First-principles data

At the rev-vdW-DF2 level, 2H-BaMnO3 in P63/mmc (remark: not the ground state; doubtful: it includes the strain energy of another functional's geometry) shows a formation energy of -2.47 eV atom⁻¹.